Relaxed structures from a DFT study of Ba on Zr's site in ZrO2 (P21/c)

They can include metastable forms and reference structures, such as a clean host or a free molecule. Learned potentials proposed many of the starting structures, and made any amorphous part.

A periodic cell (BaO96Zr47), relaxed in HSE06:
144
Lattice="-4.2917 -10.4497 -5.2508 4.2917 -10.4497 5.2508 -11.1685 5.2249 5.2802" pbc="T T T"
Zr -3.375 -10.243 -3.733
O -4.916 -9.107 -2.761
O -4.475 -11.803 -2.541
O -4.478 -6.563 -2.49
O -2.605 -14.799 -1.85
O -2.639 -9.602 -1.796
O -7.76 -9.545 -1.842
O -2.645 -4.301 -1.828
Zr -6.081 -10.697 -1.585
Zr -6.052 -5.43 -1.528
Zr -3.781 -13.303 -1.139
Zr -8.974 -8.086 -1.071
Zr -3.794 -8.054 -1.12
O -2.049 -12.243 -0.894
O -2.059 -17.371 -0.789
O -7.301 -12.157 -0.776
O -12.402 -6.957 -0.783
O -7.26 -6.943 -0.773
O -2.094 -6.942 -0.821
O -5.367 -9.2 -0.198
O -0.192 -19.639 -0.129
O -5.388 -14.377 -0.134
O -0.217 -14.405 -0.121
O -10.516 -9.193 -0.08
O -0.244 -9.18 -0.131
O -10.591 -3.988 -0.092
O -5.377 -3.982 -0.102
O -0.223 -3.953 -0.124
O -4.975 -11.78 0.006
O -10.076 -6.518 0.127
O -4.924 -6.5 0.137
O -4.885 -1.322 0.241
O -3.044 -13.965 0.776
O -8.151 -8.768 0.815
O -3.049 -8.724 0.815
O -3.042 -3.519 0.807
O -13.373 -3.47 0.861
O -8.281 -3.543 0.886
Zr -1.309 -18.074 1.11
Zr -6.505 -12.878 1.103
Zr -1.304 -12.828 1.087
Zr -11.644 -7.626 1.119
Zr -1.32 -7.587 1.093
Zr -6.525 -7.535 1.063
Zr -11.654 -2.391 1.145
Zr -6.516 -2.433 1.106
Zr -1.335 -2.407 1.075
Zr -4.242 -10.349 1.229
Zr -4.213 -15.435 1.524
Zr 0.889 -15.443 1.548
O -2.604 -11.35 1.538
Zr -9.462 -5.016 1.539
Zr -4.219 -4.987 1.528
Zr 0.917 -5.014 1.52
Zr -4.23 0.214 1.527
Zr -9.385 -10.252 1.562
Zr 0.862 -10.228 1.55
O -2.519 -16.585 1.838
O -12.805 -6.089 1.817
O -7.713 -6.109 1.837
O -2.522 -6.11 1.842
O -7.688 -0.886 1.815
O -2.523 -0.917 1.831
O -7.685 -11.379 1.884
O -5.872 -9.269 2.407
O -5.839 -14.379 2.494
O -0.707 -14.348 2.514
O -10.938 -9.111 2.532
O -0.533 -8.937 2.467
O -10.992 -3.873 2.538
O -5.82 -3.912 2.521
O -0.653 -3.877 2.501
O -0.146 -11.835 2.642
O -5.821 1.326 2.57
O -5.332 -11.837 2.712
O -5.355 -17.049 2.767
O -10.495 -11.784 2.782
O -10.504 -6.584 2.755
O -5.421 -6.62 2.794
O -0.171 -6.486 2.766
O -5.383 -1.352 2.803
O -10.515 -1.326 2.762
O -4.588 -9.292 3.064
O -3.534 -14.88 3.448
O 1.695 -9.546 3.42
O -8.629 0.919 3.402
O -8.637 -14.78 3.468
O -8.601 -9.564 3.458
O -8.685 -4.351 3.456
O -3.502 -4.367 3.459
Zr -6.925 -15.915 3.735
Zr -6.99 -5.397 3.731
Zr -1.724 -5.408 3.726
Zr -12.107 -0.187 3.743
Zr -6.923 -0.227 3.741
Zr -12.049 -10.659 3.752
Zr -6.921 -10.732 3.778
Ba -2.199 -10.341 3.845
Zr -12.069 -5.457 3.751
Zr 0.399 -13.195 4.146
Zr -9.845 -13.269 4.198
Zr -4.692 -13.345 4.177
Zr -9.823 -8.055 4.166
Zr 0.55 -8.03 4.161
Zr -9.853 -2.827 4.188
Zr -4.699 -2.831 4.165
Zr -9.834 2.401 4.175
O -2.87 -7.023 4.438
O -2.979 -12.478 4.486
O -8.108 -12.187 4.492
O 2.181 -12.167 4.451
Zr -4.727 -7.724 4.459
O -8.103 -6.955 4.479
O -8.131 -1.713 4.463
O -6.263 -3.935 5.149
O -6.241 -9.119 5.184
O -0.898 -8.973 5.343
O -10.926 -6.482 5.35
O -10.909 -11.712 5.404
O -5.785 -11.709 5.382
O -0.616 -6.418 5.391
O -10.939 -1.261 5.393
O -5.798 -1.271 5.409
O -10.937 3.951 5.391
O -5.849 -6.404 5.461
O -3.788 -8.832 5.957
O 1.395 -8.803 6.031
O -9.096 -8.709 6.085
O -9.07 -3.499 6.056
O -3.93 -3.502 6.078
O -9.06 1.721 6.064
Zr -7.431 -7.616 6.419
Zr -2.091 -7.61 6.417
Zr -7.374 -2.392 6.366
Zr -5.119 -10.23 6.805
Zr -5.117 -4.947 6.863
O -8.544 -11.308 7.096
O -8.544 -6.083 7.107
O -3.431 -6.147 7.076
O -8.532 -0.885 7.1
O -6.684 -9.096 7.79
O -6.675 -3.855 7.797
O -6.228 -6.564 8.039
Zr -7.795 -5.443 9.016

A periodic cell (BaO96Zr47, charge -1, net moment 1 μB), relaxed in HSE06:
144
Lattice="-4.2917 -10.4497 -5.2508 4.2917 -10.4497 5.2508 -11.1685 5.2249 5.2802" pbc="T T T"
Zr -3.37 -10.23 -3.732
O -4.912 -9.103 -2.754
O -4.468 -11.792 -2.523
O -4.476 -6.56 -2.489
O -2.614 -14.792 -1.838
O -7.761 -9.55 -1.829
O -2.625 -9.583 -1.807
O -2.638 -4.303 -1.828
Zr -6.067 -10.695 -1.557
Zr -6.059 -5.439 -1.524
Zr -3.794 -13.287 -1.118
Zr -8.987 -8.081 -1.073
Zr -3.794 -8.052 -1.11
O -2.051 -12.237 -0.89
O -2.059 -17.366 -0.785
O -7.299 -12.159 -0.78
O -12.404 -6.962 -0.786
O -7.263 -6.958 -0.787
O -2.091 -6.933 -0.819
O -5.369 -9.186 -0.186
O -0.183 -19.63 -0.131
O -5.396 -14.371 -0.129
O -0.222 -14.398 -0.116
O -10.546 -9.193 -0.081
O -0.239 -9.175 -0.138
O -10.587 -3.982 -0.092
O -5.372 -3.989 -0.097
O -0.224 -3.952 -0.122
O -4.984 -11.751 0.048
O -10.081 -6.512 0.128
O -4.927 -6.501 0.133
O -4.85 -1.346 0.271
O -3.05 -13.966 0.784
O -8.211 -8.743 0.806
O -3.052 -8.706 0.814
O -3.029 -3.528 0.801
O -13.365 -3.464 0.853
O -8.285 -3.538 0.905
Zr -1.298 -18.068 1.114
Zr -6.51 -12.871 1.108
Zr -1.329 -12.805 1.093
Zr -11.647 -7.625 1.12
Zr -6.528 -7.564 1.075
Zr -1.319 -7.583 1.093
Zr -11.648 -2.376 1.13
Zr -6.515 -2.436 1.115
Zr -1.335 -2.4 1.083
Zr -4.294 -10.275 1.338
Zr -4.222 -15.438 1.529
Zr 0.89 -15.43 1.545
Zr 0.888 -10.225 1.538
Zr -9.454 -5.02 1.548
Zr -4.225 -4.995 1.527
Zr 0.91 -5.006 1.531
Zr -4.22 0.222 1.548
O -2.634 -11.349 1.552
Zr -9.394 -10.247 1.565
O -2.519 -16.583 1.835
O -12.806 -6.082 1.816
O -7.71 -6.114 1.845
O -2.522 -6.109 1.845
O -7.678 -0.875 1.811
O -2.512 -0.913 1.845
O -7.717 -11.384 1.868
O -6.047 -9.221 2.349
O -0.491 -8.919 2.449
O -5.839 -14.387 2.497
O -0.708 -14.345 2.52
O -10.961 -9.107 2.535
O -10.984 -3.87 2.534
O -5.82 -3.911 2.523
O -0.656 -3.864 2.508
O -0.115 -11.847 2.637
O -5.828 1.323 2.578
O -5.381 -11.867 2.715
O -5.361 -17.05 2.763
O -10.511 -11.785 2.783
O -10.508 -6.585 2.757
O -5.395 -6.6 2.772
O -0.176 -6.476 2.774
O -5.382 -1.351 2.812
O -10.514 -1.328 2.762
O -4.227 -9.491 3.266
O 1.7 -9.551 3.429
O -3.499 -4.352 3.447
O -8.645 0.897 3.427
O -3.54 -14.886 3.456
O -8.642 -14.781 3.463
O -8.637 -9.578 3.465
O -8.681 -4.364 3.472
Zr -6.928 -15.906 3.733
Zr -6.887 -10.688 3.744
Zr -12.068 -5.451 3.75
Zr -6.97 -5.417 3.738
Zr -1.74 -5.415 3.737
Zr -12.096 -0.19 3.741
Zr -6.924 -0.225 3.747
Zr -12.052 -10.647 3.755
Ba -2.032 -10.422 3.837
Zr -9.824 -13.26 4.188
Zr -4.698 -13.338 4.182
Zr 0.418 -13.216 4.151
Zr -9.827 -8.058 4.172
Zr 0.557 -8.019 4.17
Zr -9.847 -2.831 4.179
Zr -4.698 -2.833 4.167
Zr -9.833 2.397 4.177
Zr -4.727 -7.854 4.331
O -2.977 -12.499 4.499
O -8.096 -12.173 4.483
O 2.192 -12.167 4.451
O -8.105 -6.96 4.474
O -2.903 -7.003 4.454
O -8.126 -1.724 4.459
O -6.265 -3.946 5.147
O -6.259 -9.135 5.182
O -10.908 -11.702 5.405
O -5.775 -11.705 5.381
O -0.882 -8.953 5.371
O -10.931 -6.472 5.352
O -5.825 -6.443 5.431
O -0.622 -6.41 5.386
O -10.935 -1.257 5.395
O -5.804 -1.272 5.412
O -10.935 3.957 5.397
O -3.834 -8.774 6.023
O 1.412 -8.805 6.037
O -9.092 -8.699 6.09
O -9.065 -3.495 6.057
O -3.936 -3.51 6.07
O -9.071 1.733 6.076
Zr -7.399 -7.612 6.404
Zr -2.126 -7.606 6.41
Zr -7.371 -2.391 6.37
Zr -5.109 -10.223 6.798
Zr -5.12 -4.974 6.835
O -8.543 -11.305 7.097
O -8.52 -6.073 7.098
O -3.419 -6.119 7.09
O -8.539 -0.881 7.102
O -6.681 -9.093 7.788
O -6.671 -3.859 7.787
O -6.218 -6.566 8.036
Zr -7.785 -5.437 9.015

A periodic cell (BaO96Zr47, charge -2), relaxed in HSE06:
144
Lattice="-4.2917 -10.4497 -5.2508 4.2917 -10.4497 5.2508 -11.1685 5.2249 5.2802" pbc="T T T"
Zr -3.35 -10.227 -3.693
O -4.973 -9.127 -2.684
O -4.515 -6.592 -2.511
O -4.52 -11.797 -2.438
O -2.63 -14.775 -1.835
O -7.792 -9.561 -1.832
O -2.611 -9.558 -1.826
O -2.687 -4.439 -1.799
Zr -6.066 -10.672 -1.515
Zr -6.072 -5.45 -1.532
Zr -3.83 -13.283 -1.095
Zr -8.973 -8.058 -1.09
Zr -3.845 -8.072 -1.093
O -2.081 -17.408 -0.792
O -7.264 -12.177 -0.804
O -2.139 -12.156 -0.789
O -12.395 -6.951 -0.783
O -7.257 -6.961 -0.801
O -2.116 -6.979 -0.811
O -2.113 -2.056 -0.748
O -5.4 -14.393 -0.118
O -0.251 -14.371 -0.134
O -10.53 -9.183 -0.111
O -5.426 -9.192 -0.1
O -0.223 -9.186 -0.149
O -10.493 -3.956 -0.109
O -5.432 -3.979 -0.107
O -0.216 -4.006 -0.105
O -0.016 -19.395 0.121
O -10.073 -6.494 0.141
O -4.937 -6.508 0.109
O -4.948 -11.719 0.151
O -3.071 -13.959 0.803
O -8.218 -8.714 0.816
O -3.121 -8.723 0.79
O -13.181 -3.584 0.81
O -8.212 -3.467 0.835
O -3.135 -3.535 0.902
Zr -1.306 -18.056 1.118
Zr -6.505 -12.842 1.108
Zr -1.351 -12.849 1.096
Zr -11.645 -7.625 1.109
Zr -6.501 -7.623 1.103
Zr -1.385 -7.616 1.097
Zr -11.605 -2.392 1.139
Zr -6.492 -2.374 1.104
Zr -1.356 -2.439 1.115
Zr 0.862 -10.221 1.443
Zr -4.262 -15.441 1.546
Zr 0.918 -15.44 1.522
Zr -4.264 -10.239 1.543
Zr -9.389 -5.001 1.54
Zr -4.289 -5.027 1.538
Zr 0.915 -5.011 1.515
Zr -4.237 0.23 1.519
Zr -9.405 -10.228 1.554
O -2.557 -16.554 1.834
O -2.574 -11.367 1.835
O -7.686 -11.335 1.84
O -7.66 -6.079 1.798
O -2.558 -6.121 1.842
O -7.681 -0.86 1.828
O -2.52 -0.877 1.8
O -12.808 -6.139 1.88
O -0.94 -9.107 2.423
O -0.682 -14.355 2.491
O -5.81 -14.316 2.518
O -10.96 -9.079 2.526
O -5.835 -9.106 2.519
O -10.935 -3.878 2.535
O -5.827 -3.875 2.513
O -0.67 -3.905 2.514
O -5.816 1.353 2.511
O -0.227 -11.814 2.719
O -5.362 -6.588 2.737
O -0.221 -6.555 2.749
O -5.36 -1.337 2.748
O -5.348 -17.02 2.773
O -5.371 -11.791 2.769
O -10.49 -11.698 2.796
O -10.478 -6.559 2.762
O -10.494 -1.34 2.779
O 1.27 -9.46 3.27
O -3.496 -14.784 3.447
O -8.636 -9.57 3.436
O -8.642 0.911 3.432
O -8.61 -14.792 3.455
O -3.538 -9.597 3.457
O -8.636 -4.351 3.451
O -3.524 -4.373 3.466
Zr -6.906 -10.647 3.742
Zr -1.756 -10.644 3.698
Zr -12.066 -5.466 3.743
Zr -6.92 -5.449 3.731
Zr -1.797 -5.434 3.732
Zr -6.929 -0.202 3.723
Zr -6.918 -15.89 3.752
Zr -12.07 -10.655 3.765
Zr -12.088 -0.234 3.754
Zr -4.665 -13.263 4.17
Zr 0.452 -13.32 4.179
Zr -9.752 -13.24 4.191
Zr -9.82 -8.057 4.164
Zr -4.685 -8.056 4.161
Zr 0.417 -7.988 4.171
Zr -9.817 -2.829 4.177
Zr -4.688 -2.839 4.156
Zr -9.863 2.419 4.172
O -8.062 -7.021 4.37
O -8.106 -1.703 4.444
O -2.948 -12.174 4.459
O -8.076 -12.147 4.485
O -2.957 -6.971 4.451
O -6.244 -3.952 5.116
O -6.24 -9.176 5.152
O -1.103 -9.16 5.151
O -10.992 -6.513 5.348
O -5.778 -6.468 5.327
O -5.76 -11.701 5.394
O -0.625 -11.706 5.367
O -10.931 -11.636 5.398
O -0.673 -6.457 5.4
O -10.947 -1.294 5.403
O -5.779 -1.26 5.383
O -10.82 3.833 5.584
O 1.281 -8.756 6.019
O -3.902 -3.499 6.042
O -9.066 -8.753 6.053
O -3.933 -8.7 6.073
O -9.049 -3.479 6.053
O -9.024 1.671 6.056
Zr -7.349 -7.583 6.356
Zr -2.219 -7.609 6.372
Zr -7.333 -2.36 6.358
Zr -5.124 -10.204 6.808
O -8.641 -6.139 6.82
Zr -5.101 -5.007 6.786
O -8.542 -11.363 7.102
O -3.341 -6.068 7.073
O -8.542 -0.894 7.115
O -6.467 -3.686 7.691
O -6.726 -9.137 7.791
O -6.058 -6.673 7.874
Ba -7.869 -5.293 9.093
